According to HSE06, Mo on B's site in Al7BN8 (Cm) (an ordered alloy) has a nearest-neighbour Mo–N distance, charge state 0 of 2.08 Å, a distance of the Mo atom from the lattice site, charge 0 of 0.28 Å, a nearest-neighbour Mo–N distance, charge state -1 of 2.15 Å, a distance of the Mo atom from the lattice site, charge -1 of 0.27 Å, a nearest-neighbour Mo–N distance, charge state -3 of 2.14 Å and a distance of the Mo atom from the lattice site, charge -3 of 0.25 Å. According to r2SCAN-D4//ωB97X-D3(BJ), the gas-phase dissociation Si(NEt2)2 → Si(NEt2) + NEt2 (remark: not checked against measurements) has a bond dissociation energy (BDE) at 0 K of 3.18 eV.